{"compound": "isolated Mo adatom on Pt(100)", "method": "PBEsol", "remark": "the same calculation in r2SCAN+rVV10 missed its lab check on metal adatoms; the adatom is metastable, as it's lower once it enters or rearranges the surface", "adsorption energy from the free atom (negative if bound) [eV]": -6.732}
{"compound": "aqueous conversion of [Cd(NO3)2(H2O)4] (pentagonal bipyramidal, singlet, ligand bound by 3 O) to [Cd(NO3)2(H2O)3] (pentagonal bipyramidal, singlet, ligand bound by 4 O)", "system": "balanced by liquid water; ligand, in any protonation state: nitrate", "method": "r2SCAN-D4/SMD//B3LYP-D4 with no outer waters", "remark": "not checked against measurements", "standard Gibbs energy change at 25 °C [kJ/mol]": -1.5}
{"compound": "amorphous In-Ga mixed oxide with a molar In-to-Ga ratio of 2:1", "system": "In atom (bonded to 5 O at 2.05 to 2.13 Å), quenched sample no. 2, free of defects", "method": "r2SCAN with semicore states", "remark": "such values missed their lab check, which had only other elements; a learned potential made the glass", "quadrupole coupling C_Q of ¹¹⁵In [MHz]": 274}
{"compound": "Cu4 Sc3 Si4", "space_group": "Immm", "system": "r2SCAN-relaxed structure, a < b < c", "method": "r2SCAN + Boltzmann transport with a constant relaxation time", "remark": "this method missed its lab check on Hall coefficients for a constant mean free path; a component's sign depends on the scattering that is assumed; so anisotropic that a polycrystal's value can lie far from the mean", "ordinary weak-field Hall coefficient at 295 K (negative if electron-like) (field along a) [×10⁻¹⁰ m³/C]": 4.00, "ordinary weak-field Hall coefficient at 295 K (negative if electron-like) (field along b) [×10⁻¹⁰ m³/C]": -2.43, "ordinary weak-field Hall coefficient at 295 K (negative if electron-like) (field along c) [×10⁻¹⁰ m³/C]": 10.4, "ordinary weak-field Hall coefficient at 295 K (negative if electron-like) (averaged over directions) [×10⁻¹⁰ m³/C]": 3.98}
{"compound": "gas-phase dissociative electron attachment e⁻ + InF3(PMe3) → InF3⁻ + PMe3", "method": "ωB97M-V//ωB97X-D3(BJ)", "remark": "not checked against measurements", "thermochemical threshold energy at 0 K [eV]": -0.86}
{"compound": "diamond cubic Si", "space_group": "Fd-3m", "system": "Ga on Si's site next to a vacancy of Si, charge -1, spin 1, about C3v symmetry", "method": "PBEsol on HSE06 geometries", "remark": "such values missed their lab check; not corrected for spin contamination", "zero-field splitting D (spin-spin part only) [MHz]": 562, "size of the zero-field splitting E (spin-spin part only) [MHz]": 0.00}
{"compound": "barium-doped Hf0.5Zr0.5O2 in the polar Pca2_1 phase, Ba on 6.25% of cation sites with compensating V_O on 3.12% of O sites", "system": "zero external stress, random alloy modelled by one Hf15Zr15Ba2O62 SQS", "method": "PBEsol", "remark": "not checked against measurements", "calculated band gap (counting any defect levels) [eV]": 3.72}
{"compound": "intermediate in the aqueous cleavage of the Ge-H bond of GeH(GeH3)2-H (a cluster model of germanium) by OH⁻", "system": "no further explicit waters, etchant at 1 mol/L, direct path with no adduct; at this point: with the bond broken and a new group on the center", "method": "B3LYP-D4/C-PCM", "Ge-H distance (bond to the leaving group) [Å]": 3.463, "Ge-O distance (new bond) [Å]": 1.820, "angle between the new bond and the bond to the leaving group [degrees]": 41}
{"compound": "elementary step acac* + NH3* -> Hacac* + NH2* on the Mo(321) surface", "system": "Hacac: acetylacetone (enol), acac: acetylacetonate", "method": "rev-vdW-DF2", "remark": "not checked against measurements", "reaction energy (each species adsorbed separately) [eV]": -0.03}
{"compound": "Si3H8* → SiH3SiH2SiH2* + H* on the Si-terminated Mo3Si(110) surface", "method": "RPBE//rev-vdW-DF2", "remark": "it probably has a faster way to split", "activation barrier from the adsorbed reactant [eV]": 0.17, "energy of the transition state relative to the gas-phase reactant [eV]": -0.78}
{"compound": "the aqueous cleavage of the B-O bond of B(OH)2-OSi(OH)3 (a cluster model of borosilicate glass) by two HF", "system": "3 further explicit waters, etchant at 1 mol/L, its parts already together, associative path", "method": "ωB97M-V/C-PCM//B3LYP-D4", "remark": "this method missed its lab check; the change with temperature is unreliable", "log10 of the Eyring rate per bond in s⁻¹ (80 °C, 1 mol/L of preassociated etchant)": 3.7}
{"compound": "amorphous SiO2 surface bearing 4.1 OH groups per nm²", "system": "reaction O-H* + MoCl5 → O-MoCl4* + HCl at a full inhibitor layer of acetic acid (bound by AcOH + OH* → C2H3O2* + H2O; 3.4 per nm²), less one molecule per cell,, 1.45 nm² slab cell, gas phase at 10 Pa", "method": "transition-state theory on rev-vdW-DF2//r2SCAN+rVV10", "remark": "not checked against measurements; one patch of a glass that a learned potential made; the slab has a lower form; with estimated vibrations", "Arrhenius activation energy of the reaction from the adsorbed state (400 °C) [eV]": 1.22, "log10 of the rate constant of the reaction from the adsorbed state in s⁻¹ (400 °C)": 4.1, "log10 of the reverse rate constant in s⁻¹ (400 °C)": 6.9, "log10 of the reaction probability per collision (400 °C)": -6.7}